DFT results

HSE06 hybrid DFT predicts that a hafnium atom occupying an aluminum lattice site complexed with a nitrogen atom occupying an oxygen lattice site (HfAl–NO) in alpha-Al₂O₃ (#167) (charge -1, spin 1/2, about C1 symmetry, nucleus: Hf with 1 N at 2.05 Å and 5 O at 2.06 to 2.21 Å, part of the defect and with the most spin) (remark: hardly checked against measurements for such a metal; the orbital term is left out, and may be large; the isotropic part lacks core polarization) has a ¹⁷⁷Hf isotropic hyperfine parameter a_iso of -66.2 MHz and a ¹⁷⁷Hf anisotropic hyperfine parameter b (A∥ = a + 2b) of -19.3 MHz.

rev-vdW-DF2//r2SCAN+rVV10 predicts that the reaction Ga(CH3)3(g) + H* → Ga(CH3)2* + CH4(g) (exchange with a surface group; the molecule's C atom bonds to the surface group's H atom, and the rest of the molecule stays on the surface) at a surface N adatom on H-covered InN(0001)-2×2 with N adatoms (1.30 nm² cell) (remark: not checked against measurements) has an energy barrier measured from an intermediate of 1.70 eV, a relative energy of the transition state (zero = separated reactants) of -0.16 eV and a reverse barrier height with respect to an intermediate of 1.68 eV.

ωB97X-D3(BJ) gives gaseous W(O)Et4⁻ (doublet, anion of: tetraethyloxotungsten) a ZPVE of 7.129 eV.

r2SCAN meta-GGA predicts that Ti substituting for Si at the Si core of a 90° Shockley partial in SiC (#216) (Burgers vector 1/6⟨112⟩, line along ⟨110⟩, glide plane (111), core structure: glide set, with the double-period reconstruction, one defect per 12.3 Å of line) has a d_NN(Ti) at the dislocation core, q = 0 of 2.02 Å, a net atomic charge of Ti at the dislocation core from Löwdin population analysis, charge state 0 of 1.19 e, a distance from the dislocation core center to the most stable site, q = 0 of 1.9 Å and a ΔV/V (Voronoi) of its most favorable site in the clean core (q = 0) of 9.2 %.

LAK on r2SCAN geometries gives a Zn atom (bonded to 4 O at 1.97 to 2.20 Å) in gallium zinc oxide (amorphous, 1 Ga per 1 Zn) (non-defective cell, melt-quench realization 7) (remark: such values missed their lab check; a learned potential made the glass) a ⁶⁷Zn C_Q of 36.9 MHz.

r2SCAN+rVV10 gives the reaction O-SnI3* + H2O → O-SnI2(OH)* + HI (co-reactant's ligand exchange; following O-H* + SnI4 → O-SnI3* + HI; the grafted Sn is bonded to one O and two OH of the surface) on hydroxylated β-Ga₂O₃(010) with 5.8 terminal and 5.8 bridging OH/nm² (surface cell area 1.37 nm²) (remark: this method missed its lab check on barriers; a higher saddle may lie on the way; the barrier may be largely the molecule's release from another site; the saddle covers only part of the step) an energy barrier measured from the adsorbed state of 1.38 eV, a relative energy of the transition state (zero = separated reactants) of 0.41 eV and an overall energy barrier including desorption (largest rise from any state to a later one) of 1.56 eV.

r2SCAN on HSE06 geometries gives a cadmium atom occupying a tin lattice site (CdSn) in rutile SnO₂ (charge +1, spin 3/2, about C1 symmetry, nucleus: Sn with 6 O at 2.06 to 2.07 Å, 3.92 Å from the atom with the most spin, mean of 2 alike) a ∫(ρ↑ − ρ↓) dV over the atom's Voronoi cell of -0.002 electrons.

HSE06 hybrid DFT gives V_Ga close to the coherent Al₀.₅Ga₀.₅N/GaN(0001) heterointerface, Al₀.₅Ga₀.₅N strained to GaN (depth 4.1 Å in Al₀.₅Ga₀.₅N from interface 1, GaN Ga-face (0001) contacting Al₀.₅Ga₀.₅N, bonded to 4 N) (remark: one site in one model; the defect moves or rebonds away from this site) an integrated spin density in charge state +3 of 0.00 μB and a minimum N–N distance across the vacancy (q = +3) of 1.26 Å.

r2SCAN on r2SCAN+rVV10 geometries predicts that an O atom (in C2H3O2; bonded to C, and to Zn of the surface) of reacted acetic acid (split into C2H3O2 (on Zn) and H (on O)) on hydroxylated wurtzite ZnO(10-10), with 3.0 terminal OH, 3.0 bridging OH and 3.0 H2O per nm² (coverage 0.75 per nm²) (remark: other products may be lower) has a ground-state Bader charge of O of -1.26 e, a QTAIM charge of O in the presence of the core hole, including the hole's charge of -0.75 e and an adsorbate's uptake of Bader electrons in response to core ionisation (overstates the charge transfer) of 0.19.

r2SCAN meta-GGA gives Pd interstitial at the 30° Shockley partial dislocation in Ge (#227) (Burgers vector 1/6⟨112⟩, line along ⟨110⟩, glide plane (111), core structure: glide set, with its core atoms paired along the line, one defect per 16.1 Å of line) a d_NN(Pd), bulk, q = 0 of 2.47 Å, a Löwdin atomic charge on Pd in the bulk (q = 0) of 0.37 e and a relaxation volume in the bulk, charge state 0 of 15.0 Å³.

r2SCAN+rVV10 predicts that Li-Ta co-doped wurtzite GaN with 8.33% Li and 8.33% Ta on the cation sites (unstressed, one Ga₄₀Li₄Ta₄N₄₈ SQS, +P to −P along the lowest unconstrained path located, 48 f.u. switched) has a transition-state volume per cation of 23.60 Å³, an axial ratio c/a of the saddle-point configuration of 1.621 and a computed electronic band gap (at the transition state) of 1.49 eV.

transition-state theory on ωB97M-V//r2SCAN+rVV10 gives the ligand transfer F* + SnCl4 → Cl* + SnFCl3, which hands Cl to a top Zn atom (originally bonded to 5 F) on ZnF₂ surface with (110) orientation (surface unit cell of 1.65 nm²) (remark: r2SCAN+rVV10 missed its lab check on barriers; a higher saddle may lie on the way; the products lie above the transition state) a log10(k/s⁻¹) from the adsorbed state at 150 °C of 10.0, a log10(k/s⁻¹) from the adsorbed state at 250 °C of 10.4 and a log10(k/s⁻¹) from the adsorbed state at 350 °C of 10.7.